DFT results

formula & symmetry & system & method & remark & result \\
\hline
theta-aluminium oxide & - & O vacancy defect next to Si on the Al site (VO–SiAl), charge -1, at a 3-fold site of O, C1 symmetry, atom: the defect's Si, with 3 O and 1 Al as neighbours & r2SCAN meta-GGA & - & single-atom (Einstein) wavenumber (stiffest axis, with all other atoms held) 510 cm-1; single-atom (Einstein) wavenumber (middle axis, with all other atoms held) 494 cm-1; single-atom (Einstein) wavenumber (softest axis, with all other atoms held) 402 cm-1 \\
InN & P63mc & wurtzite structure, in shear on (0001) along [2-1-10], other stresses relaxed & r2SCAN meta-GGA & - & strain normal to the plane (at 21% shear strain) 0.8 %; strain normal to the plane (at 24.5% shear strain) 0.9 %; strain normal to the plane (at 28% shear strain) 0.8 %; strain normal to the plane (at 29.8% shear strain) 0.8 %; strain normal to the plane (at 31.5% shear strain) 0.7 % \\
elementary step Rh(acac)(CO)$_2$* → Rh(acac)(CO)* + CO* on the rhodium (111) surface predosed with 15.9 Zn per nm² & - & 1.57 nm² cell, acac: acetylacetonate & harmonic transition-state theory on optB88-vdW//rev-vdW-DF2 & the same calculation in rev-vdW-DF2 missed its lab check on clean surfaces' barriers; may be too fast, as any rise to the separated fragments isn't counted & log10 of the forward rate constant in s⁻¹ (200 °C) 4.8; log10 of the forward rate constant in s⁻¹ (300 °C) 6.3; log10 of the forward rate constant in s⁻¹ (400 °C) 7.3; log10 of the reaction probability per collision from the gas (300 °C) -2.3 \\
osmium monosilicide & Pm$\bar{3}$m, no. 221 & free-standing wire, 0.94 nm across and running along [111],, 28-atom Os$_{14}$Si$_{14}$ repeat unit & r2SCAN meta-GGA & - & density of states at the Fermi level 0.726 states/(eV atom) \\